Calculated properties

| crystal | space group | case | method | remark | result |
|---|---|---|---|---|---|
| rhombohedral Al<sub>3</sub>Ni<sub>4</sub>Hf | R-3m | lead replacing aluminum (Pb<sub>Al</sub>) (8-fold site), sublattice concentration 1/12 | SOGGA | - | electronic DOS in a window of about ±0.4 eV centered on the Fermi energy 0.504 states/eV per atom |
| monoclinic ReMo<sub>2</sub>WSe<sub>8</sub> | Pm | - | r2SCAN+D3(BJ)-ATM | - | theoretical band gap 0.00 eV |
| InGaSb2 | Pmc21 | - | r2SCAN+SOC | doubtful: it includes the strain energy of another functional's geometry | ΔE<sub>f</sub> -0.21 eV atom⁻¹ |
| monoclinic ordered InSe<sub>0.75</sub>S<sub>0.25</sub> | P2/m | sheet, 1-layer-thick film | HSE12s | doubtful | ionization potential 6.62 eV |